Relaxed structures from a DFT study of these cases:
- the sublimation Ga2(C6H14NO)2(Me)4(s) → Ga2(C6H14NO)2(Me)4(g) (C6H14NO has SMILES CC(C)N([O-])C(C)C); molecular crystal, hypothetical packing copied from the Al analogue
- the sublimation 1/2 Ga2(C6H14NO)2(Me)4(s) → GaC8H20NO(g) (C6H14NO has SMILES CC(C)N([O-])C(C)C); molecular crystal, hypothetical packing copied from the Al analogue
- gaseous Ga2(C6H14NO)2(Me)4 in the saturated vapor over solid Ga2(C6H14NO)2(Me)4 (C6H14NO has SMILES CC(C)N([O-])C(C)C); molecular crystal, hypothetical packing copied from the Al analogue
- gaseous GaC8H20NO in the saturated vapor over solid Ga2(C6H14NO)2(Me)4 (C6H14NO has SMILES CC(C)N([O-])C(C)C); molecular crystal, hypothetical packing copied from the Al analogue
- gaseous Ga2(C6H14NO)2(Me)4 (C6H14NO has SMILES CC(C)N([O-])C(C)C); hypothetical packing copied from the Al analogue
- gaseous GaC8H20NO, the monomer of Ga2(C6H14NO)2(Me)4 (C6H14NO has SMILES CC(C)N([O-])C(C)C); hypothetical packing copied from the Al analogue

They can include metastable forms, forms that only their symmetry keeps from distorting, and reference structures, such as a clean host or a free molecule. Many lattices were held, and may come from another functional.

The crystal (GaC8H20NO), relaxed in rev-vdW-DF2 with the lattice free:
{"group": "P-1", "cell": {"a": 7.893, "b": 8.168, "c": 9.373, "alpha": 67.2, "beta": 84.57, "gamma": 70.26}, "sites": [["C", "2i", 0.1353, 0.4175, 0.2262], ["C", "2i", 0.1962, 0.9388, 0.1114], ["C", "2i", 0.2092, 0.2647, 0.1602], ["C", "2i", 0.2122, 0.2652, 0.6297], ["C", "2i", 0.2448, 0.8066, 0.7069], ["C", "2i", 0.3254, 0.918, 0.234], ["C", "2i", 0.3489, 0.7318, 0.37], ["C", "2i", 0.3591, 0.3015, 0.0484], ["Ga", "2i", 0.3318, 0.023, 0.6054], ["H", "2i", 0.0271, 0.3926, 0.3061], ["H", "2i", 0.0589, 0.9585, 0.1548], ["H", "2i", 0.0676, 0.3119, 0.5991], ["H", "2i", 0.0797, 0.5555, 0.1313], ["H", "2i", 0.0968, 0.2685, 0.0959], ["H", "2i", 0.1168, 0.8364, 0.6485], ["H", "2i", 0.1915, 0.0561, 0.0007], ["H", "2i", 0.2169, 0.7248, 0.4168], ["H", "2i", 0.2171, 0.7894, 0.8284], ["H", "2i", 0.2245, 0.2482, 0.7512], ["H", "2i", 0.2401, 0.8086, 0.0882], ["H", "2i", 0.2423, 0.4244, 0.2888], ["H", "2i", 0.266, 0.3769, 0.5565], ["H", "2i", 0.3045, 0.4369, 0.9508], ["H", "2i", 0.3411, 0.6741, 0.7046], ["H", "2i", 0.4112, 0.6146, 0.3307], ["H", "2i", 0.4163, 0.1926, 0.9993], ["H", "2i", 0.4355, 0.7131, 0.4637], ["H", "2i", 0.4589, 0.9159, 0.1827], ["H", "2i", 0.4691, 0.3097, 0.1064], ["N", "2i", 0.2562, 0.076, 0.2871], ["O", "2i", 0.3954, 0.0613, 0.3882]]}

A free molecule (16 C, 2 Ga, 40 H, 2 N and 2 O atoms), relaxed in rev-vdW-DF2:
62
pbc="F F F"
H -1.582 -0.403 3.095
H -2.329 1.152 3.55
H -3.223 -0.366 3.767
H -2.516 -1.742 1.097
H -3.837 -1.051 0.117
H -4.161 -1.636 1.773
H -4.071 3.068 0.777
H -3.082 4.221 1.705
H -3.729 2.778 2.508
H -0.477 2.678 -0.375
H -1.056 4.192 0.357
H -2.073 3.323 -0.83
H 1.582 0.403 -3.095
H 2.329 -1.152 -3.55
H 3.223 0.366 -3.767
H 2.516 1.742 -1.097
H 3.837 1.051 -0.117
H 4.161 1.636 -1.773
H 4.071 -3.068 -0.777
H 3.082 -4.221 -1.705
H 3.729 -2.778 -2.508
H 0.477 -2.678 0.375
H 1.056 -4.192 -0.357
H 2.073 -3.323 0.83
H -4.078 0.806 1.753
H -1.328 2.404 2.009
H 4.078 -0.806 -1.753
H 1.328 -2.404 -2.009
H -2.595 -1.961 -1.938
H -1.444 -2.765 -0.839
H -1.039 -2.547 -2.564
H -0.158 1.953 -2.553
H -1.901 1.59 -2.629
H -0.773 0.737 -3.709
H 2.595 1.961 1.938
H 1.444 2.765 0.839
H 1.039 2.547 2.564
H 0.158 -1.953 2.553
H 1.901 -1.59 2.629
H 0.773 -0.737 3.709
N -2.334 1.047 0.715
N 2.334 -1.047 -0.715
O -1.075 0.342 0.481
O 1.075 -0.342 -0.481
C -2.523 0.165 3.104
C -3.425 -1.125 1.134
C -3.307 3.154 1.566
C -1.365 3.196 0.003
C 2.523 -0.165 -3.104
C 3.425 1.125 -1.134
C 3.307 -3.154 -1.566
C 1.365 -3.196 -0.003
C -3.122 0.26 1.696
C -2.026 2.427 1.144
C 3.122 -0.26 -1.696
C 2.026 -2.427 -1.144
C -1.528 -2.082 -1.694
C -0.894 1.151 -2.696
C 1.528 2.082 1.694
C 0.894 -1.151 2.696
Ga -0.747 -0.298 -1.364
Ga 0.747 0.298 1.364

A free molecule (16 C, 2 Ga, 40 H, 2 N and 2 O atoms), relaxed in rev-vdW-DF2:
62
pbc="F F F"
H -1.575 1.021 2.758
H -0.51 2.022 3.778
H -2.181 2.532 3.462
H -2.313 1.871 0.436
H -1.699 3.436 -0.16
H -2.883 3.386 1.177
H 1.701 4.519 2.021
H 2.678 3.695 3.26
H 0.927 3.862 3.494
H 2.737 1.15 0.621
H 3.681 1.977 1.878
H 3.009 2.906 0.506
H 1.435 -1.533 -2.959
H 0.005 -2.145 -3.838
H 1.483 -3.125 -3.743
H 2.18 -2.656 -0.769
H 1.192 -3.971 -0.074
H 2.163 -4.259 -1.545
H -1.944 -3.546 -3.273
H -2.625 -3.938 -1.666
H -3.501 -2.855 -2.777
H -2.334 -0.409 -0.287
H -3.679 -0.879 -1.354
H -3.134 -1.984 -0.058
H -0.653 3.872 2.048
H 1.427 1.541 2.763
H -0.196 -4.015 -2.141
H -1.586 -1.193 -2.594
H -1.066 2.612 -2.457
H -2.177 1.31 -1.956
H -1.169 1.124 -3.421
H 2.215 0.738 -3.089
H 2.854 0.208 -1.508
H 2.56 1.94 -1.826
H 2.231 -2.372 2.054
H 2.882 -1.079 1.014
H 2.47 -0.738 2.716
H -1.396 -2.589 2.044
H -1.083 -1.459 3.389
H -2.192 -0.998 2.064
N 0.379 2.379 1.112
N -0.597 -2.314 -1.079
O 0.16 1.03 0.591
O 0.093 -1.103 -0.64
C -1.299 2.053 3.011
C -2.008 2.883 0.738
C 1.708 3.685 2.742
C 2.818 2.073 1.201
C 0.84 -2.431 -3.18
C 1.546 -3.519 -1.014
C -2.501 -3.141 -2.417
C -2.799 -1.254 -0.81
C -0.877 2.832 1.76
C 1.554 2.349 2.008
C 0.365 -3.101 -1.885
C -1.83 -1.917 -1.788
C -1.193 1.52 -2.393
C 2.182 0.923 -2.004
C 2.167 -1.298 1.819
C -1.262 -1.527 2.305
Ga 0.317 0.768 -1.371
Ga 0.306 -0.869 1.311

A free molecule (8 C, 1 Ga, 20 H, 1 N and 1 O atoms), relaxed in rev-vdW-DF2:
31
pbc="F F F"
H -3.376 -1.191 -0.301
H -2.763 -1.963 1.186
H -2.961 -2.917 -0.314
H 0.77 -2.691 -2.241
H -0.298 -1.512 -3.043
H -0.948 -3.088 -2.542
H 0.924 0.32 2.821
H 1.576 1.839 2.143
H 0.162 1.887 3.209
H -1.622 -0.253 2.275
H -2.402 0.606 0.914
H -2.067 1.465 2.434
H 0.449 1.985 -1.796
H 2.19 2.322 -1.649
H 1.082 2.88 -0.385
H 2.242 -1.271 -0.897
H 3.157 0.086 -1.6
H 1.579 -0.356 -2.289
H -0.439 2.097 0.718
H 2.203 0.836 0.462
O 0.468 -1.114 0.811
N 0.217 0.201 0.187
Ga -0.823 -1.58 -0.508
C -2.67 -1.936 0.094
C -0.249 -2.285 -2.262
C 0.655 1.306 2.416
C -1.683 0.703 1.738
C 1.286 2.056 -1.082
C 2.149 -0.278 -1.352
C -0.312 1.134 1.239
C 1.506 0.71 -0.387

A free molecule (8 C, 1 Ga, 20 H, 1 N and 1 O atoms), relaxed in rev-vdW-DF2:
31
pbc="F F F"
H -2.845 -1.587 2.224
H -1.872 -2.854 3.035
H -2.752 -3.24 1.543
H 1.472 -3.359 1.183
H 1.633 -2.131 -0.122
H 0.67 -3.621 -0.381
H -2.247 1.472 -0.777
H -1.061 2.782 -1.008
H -1.849 2.045 -2.42
H -0.046 -1.251 -2.271
H -1.107 -0.234 -3.284
H -1.723 -0.889 -1.751
H 2.639 1.513 -0.755
H 2.48 2.934 0.308
H 1.468 2.807 -1.142
H 2.328 0.205 1.515
H 0.815 0.447 2.442
H 2.021 1.75 2.36
H 0.507 1.177 -2.119
H 0.092 2.209 0.843
O -0.805 -0.132 0.598
N 0.283 0.383 -0.234
Ga -0.63 -1.911 1
C -2.187 -2.451 2.061
C 0.957 -2.853 0.353
C -1.434 1.833 -1.423
C -0.83 -0.478 -2.247
C 1.921 2.23 -0.324
C 1.549 0.936 1.789
C -0.331 0.773 -1.526
C 0.884 1.495 0.53
